Calculated properties

Calculations on substitutional niobium on an iridium site in a-Ir45Ta55 (arithmetic mean over sites) with r2SCAN (remark: this method missed its lab check; a learned potential made the glass; some hops end in hardly any well; some hops differ from the host atom's; only 1 site gave a value; sites were chosen for an easy hop of the host's atom) yield a vacancy-assisted diffusion activation energy measured from the Ir self-diffusion value (difference of migration barriers, less the binding to the vacancy) of -0.56 eV.